Calculated properties

| crystal | system | theory | isotropic ¹⁴N hyperfine coupling a [MHz] | axial ¹⁴N hyperfine coupling b (A∥ = a + 2b) [MHz] | quadrupole coupling eQVzz/h of ¹⁴N [MHz] | field-gradient asymmetry η | net spin on the atom (in its Voronoi cell) [electrons] | net s spin on the atom (in its PAW sphere) [electrons] |
|---|---|---|---|---|---|---|---|---|
| AlN (aluminum nitride) | Mg dopant on an Al site paired with a B dopant on an Al site (Mg_Al–B_Al), charge +1, spin 1, about Cs symmetry, nucleus: N with 3 Al at 1.89 to 1.92 Å, with the most spin | HSE06 hybrid DFT | 12.6 | 18.5 | 5.71 | 0.06 | 0.818 | 0.019 |